Formula	Symmetry	System	Method	Remark	Result
amorphous In-Zn oxide (In:Zn = 1:2)	-	In atom (with a share of the trapped electrons; neighbours O at 2.11, 2.21, 2.29 and 2.35 Å; nearest metal Zn at 2.64 Å; 1.54 Å from the defect) at an O vacancy (charge 0; the missing O was bonded to 2 In and 2 Zn; nearest metals In at 1.5 Å, Zn at 1.9 Å, Zn at 2.4 Å, In at 2.5 Å and Zn at 2.9 Å)	HSE06 ΔSCF on r²SCAN geometries	not checked against measurements; a learned potential made the glass; includes a lasting rearrangement of the glass	XPS chemical shift ΔE$_b$ of the In 3d level relative to its mean in the defect-free film -0.36 eV
amorphous indium zinc oxide with an atomic In:Zn ratio of 2:1	-	metal with a share of the trapped electrons at an O vacancy (charge 0)	r²SCAN ΔSCF	not checked against measurements; a learned potential made the glass; some sites may ionize in a larger cell; some sites aren't minima in HSE06; some sites include a lasting rearrangement of the glass	average In 3d chemical shift at 34 indium sites from the mean indium binding energy in the defect-free film -0.30 eV; lower end of the range of In 3d binding-energy shifts ΔE$_b$ at 34 In sites (zero at the In mean of the film without defects) -0.94 eV; highest indium 3d binding-energy shift among the 34 sites occupied by indium, with that element's mean in the defect-free film taken as zero 0.23 eV; 1σ spread of the In 3d core-level binding-energy shift over 34 sites where that atom is In 0.28 eV; site-averaged In 3d CLS in 3-fold oxygen coordination (9 sites, site BE minus mean In BE in the defect-free film) -0.21 eV; site-averaged In 3d CLS in 4-fold oxygen coordination (22 sites, site BE minus mean In BE in the defect-free film) -0.33 eV
β-gallium(III) oxide	C2/m, No. 12	defect pair of In incorporated on the Ga sublattice and Si incorporated on the Ga sublattice, charge +1, on the Ga site with 6 O at 1.94 to 2.07 Å and the Ga site with 4 O at 1.84 to 1.87 Å, atom: In with 6 O at 2.08 to 2.19 Å, part of the defect	PBEsol ΔSCF on r²SCAN geometries	such values missed their lab check, which had only other elements	In 3d core-level shift with respect to In_Ga in the 0 charge state 0.48 eV